Simulation summary

RuSeTe (P21/c), (010) surface, slab thickness = 12.3 Å by GGA-PBEsol => electron affinity (EA) 4.67 eV
CsRb3Ba4As2Sb2 (I4mm) by PET-OMat-S (machine-learned potential) => V/N 49.3 Å³/atom
Y2CrMoCSi2 (Cm), (010) surface, 7.4 Å film by r2SCAN+rVV10 => D(E) averaged from about 0.2 eV below to about 0.2 eV above E_F 0.460 states/eV per atom
K3Ag2F7 (Ccce), neutral V(K) (9-fold site), 24-atom supercell, elemental reference states by PET-MAD-S 1.6 (machine-learned potential) => defect formation enthalpy ΔH_f 4.92 eV
Co3Ni2Si5 (P4/mmm), (110) surface, slab thickness = 5.9 Å by HSE => work function Φ 5.02 eV
Cu3Au-type Mg3In by GGA-PBEsol => D(E) averaged from about 0.4 eV below to about 0.4 eV above E_F 0.394 states/eV per atom
Ir4Rh5Ni (P4/mmm) by optPBE-vdW => D(E) averaged from about 0.2 eV below to about 0.2 eV above E_F 1.273 states/eV per atom, maximum spin magnetic moment on a single atom 0.000 μB
Mg4Pb4S7Se (C2/m), neutral V(S) (site 4 of 4), 32-atom host supercell by DFT-LDA (remark: doubtful) => calculated max. energy gap near E_F 0.415 eV
Ti2CAs (P63/mmc) by LAK => D(E) averaged from about 0.4 eV below to about 0.4 eV above E_F 0.545 states/eV per atom
Ti (P6/mmm), Pd substituting for Ti (11-fold site), 1 in 36 by r²SCAN => substitutional energy -0.49 eV
A15 Mo3Ge, Zn(Ge), 1 out of 8 by optB88-vdW (remark: doubtful: it includes the strain energy of another functional's geometry) => substitutional energy 0.25 eV
PdCr2Te4 (I41/amd), Ni(Cr), 1 out of 8 by GGA-PBEsol => lattice parameter a 7.808 Å, unit-cell edge length c 11.04 Å, doped-site bond distance d_avg, averaged over the 6 nearest neighbours 2.594 Å, change in average atomic volume -1.197 %
SrPdPO5 (C2/c), Ir substituting for Pd, 1 in 4 by r²SCAN => D(E) averaged from about 0.4 eV below to about 0.4 eV above E_F 0.083 states/eV per atom, electron spin polarization in an energy window around E_F -7.76 %
RhBiS2 (R-3m), neutral Bi(S), 28-atom supercell, elemental reference states by r2SCAN+SOC (remark: doubtful: it includes the strain energy of another functional's geometry) => defect formation enthalpy ΔH_f 2.20 eV
RaSnF6 (R-3), neutral Li interstitial, 24-atom cell by r²SCAN (remark: doubtful: the cell isn't fully relaxed) => calculated max. energy gap near E_F 4.134 eV, calculated gap between the highest occupied and lowest unoccupied levels 0.539 eV
LiZrPdIn (F-43m), Pb(In), 1 out of 8 by GGA-PBEsol => substitutional energy 0.80 eV
antiperovskite Ba3SnO by optB86b-vdW (remark: doubtful: it includes the strain energy of another functional's geometry) => formation energy from the elements -1.59 eV per atom
ZrTiNb2N4 (P3m1), neutral V(N) (next to 3 Nb and 3 Zr), 32-atom supercell, elemental reference states by r2SCAN+SOC (remark: doubtful: it includes the strain energy of another functional's geometry) => defect formation enthalpy ΔH_f 3.40 eV
AlB2 (aluminium diboride) (P6/mmm), (10-11) surface, slab thickness = 10.2 Å by SCAN+rVV10 (remark: doubtful: it includes the strain energy of another functional's geometry) => surface energy γ 1.75 J m⁻²
Ba4SeTe3 (Pmmm), Sb substituting for Te (site 2 of 2), 1 in 12 by GW (G0W0@r2SCAN) => calculated max. energy gap near E_F 1.070 eV
V3TeSe (Cmcm) by rev-vdW-DF2 (remark: doubtful: it relaxed to a cell whose proportions differ from the given one's by over 8%) => formation energy from the elements -0.37 eV per atom
Rb2TeO2F4 (I4/m) by HSE => calculated E_g^dir 5.417 eV
SrCaO2 (P4/mmm) by rigid-ion Morse (force field) => V/N 15.3 Å³/atom
Zr3PdZn2 (P4/mmm) by GGA-PBEsol => D(E) averaged from about 0.2 eV below to about 0.2 eV above E_F 0.770 states/eV per atom, shear modulus (VRH average) 32.87 GPa, VRH Young's modulus 90.82 GPa, stiffness matrix element C11 147.4 GPa, stiffness matrix element C12 121.9 GPa, stiffness matrix element C13 114.4 GPa